A neutral missing oxygen atom (next to 1 Ge, 1 Hf and 1 Ti) in HfTi2GeO8 (C222) (36-atom cell, from the pure elements) was studied in PBE (remark: doubtful: it includes the strain energy of another functional's geometry), where its energy of formation equals 4.22 eV. Within PBEsol, the (010) surface of rammelsbergite (NiAs2) (Pnnm) (14.4 Å film) is found to have a work function φ of 4.88 eV. Cesium incorporated on the rubidium sublattice in RbLuSe2 (R-3m) (1 in 7) was studied in PBE, where its theoretical maximum bandgap in the neighbourhood of the Fermi energy equals 2.018 eV and its theoretical E_gap (HOMO-LUMO) equals 2.018 eV. Within PET-OMat-S (machine-learned potential), the HfW2CrN2(110) surface (P4mm) (8.6 Å film) is found to have a γ_surf of 1.68 J/m2. Within PBE, Nb6SnPb (Pm-3) is found to have a formation energy from the elements of -0.05 eV atom⁻¹. SnPb2HgSeTe3 (Pm) was studied in revPBE, where its theoretical VBM–CBM gap equals 0.00 eV. Within LDA, the FeB-type titanium monosilicide(100) surface (9.8 Å film) (remark: doubtful: it includes the strain energy of another functional's geometry) is found to have a γ_surf of 2.61 J/m2. cobalt ditelluride (CoTe2) (Pnnm) was studied in AM05, where its near-Fermi-level density of states (DOS, window half-width ≈ 0.4 eV) equals 0.726 states/eV per atom. A two-dimensional structure of SnGeSe2S2 was studied in PBEsol, where its unit-cell edge length a equals 3.614 Å, its lattice parameter b equals 6.248 Å, its mean nearest-neighbour distance equals 2.497 Å, its vertical distance between the top and bottom atoms equals 3.108 Å, its average distance from Se to its 3 nearest neighbors equals 2.601 Å and its average distance from S to its 3 nearest neighbors equals 2.521 Å. Within PBEsol, a two-dimensional structure of gallium(II) selenide (GaSe) is found to have an electron affinity of 3.78 eV. The neutral boron interstitial in cubic silicon diphosphide (24-atom cell) was studied in PBEsol, where its near-Fermi-level density of states (DOS, window half-width ≈ 0.4 eV) equals 0.108 states/eV per atom. Within r2SCAN, a neutral missing molybdenum atom in MoRu7 (Cmm2) (32-atom cell) is found to have a near-Fermi-level density of states (DOS, window half-width ≈ 0.4 eV) of 0.853 states/eV per atom. WMoS2Te2 (P-6m2) was studied in PBE+D3(BJ), where its unit-cell edge length a equals 3.307 Å and its c lattice constant equals 12.98 Å. CaSn2CuO4 (P4mm) was studied in r2SCAN+D3(BJ) (remark: doubtful), where its near-Fermi-level density of states (DOS, window half-width ≈ 0.4 eV) equals 0.230 states/eV per atom. A neutral silicon-on-germanium antisite in Si2CGe (R3m) (28-atom cell) was studied in GFN1-xTB (tight binding), where its near-Fermi-level density of states (DOS, window half-width ≈ 0.4 eV) equals 0.163 states/eV per atom. ScSnGeSbTe5 (P3m1) was studied in rVV10, where its isotropic shear modulus μ (Hill approximation) equals 23.34 GPa, its aggregate Young's modulus Y (VRH) equals 58.59 GPa, its single-crystal elastic constant C11 equals 73.48 GPa, its single-crystal elastic constant C12 equals 21.51 GPa, its single-crystal elastic constant C13 equals 26.98 GPa and its single-crystal elastic constant C33 equals 61.63 GPa.